Computed values

Compound  Space group  Method  Surface energy [J/m²]  Work function [eV]
Hf$_5$Sn$_4$  P6$_3$/mcm  r²SCAN, for its lowest face  1.37  4.19
Fe$_4$Co$_5$  I4/mmm  r²SCAN, for its lowest face  2.69  4.90